DFT results

r²SCAN+rVV10 predicts that TiN(001) bonded to Al2O3(0001) (corundum structure) (remark: this method failed a lab check: a work of adhesion's change between two substrates) has a work of separation W_sep of 1.10 J/m2, a work of adhesion (limited to the metal's work of cohesion) of 1.10 J/m2 and a Young contact angle θ_Y of 112 °. r²SCAN with HSE06 band edges predicts that Nb3Ir on top of Cd2SeTe(001) (remark: this method failed its lab check) has an n-type barrier height of -0.03 eV and a p-type barrier height of 1.12 eV.